Q: What does r2SCAN+rVV10 on r2SCAN geometries give for an extra Sn atom in organosilicate glass (SiCOH) with one methyl group to each Si (charge 0, mean over cells) (remark: not checked against measurements; the glass is a bond-switching model; a lower path may be missing)?
A: The energy barrier to migrate 10 Å from the most stable site is 2.19 eV.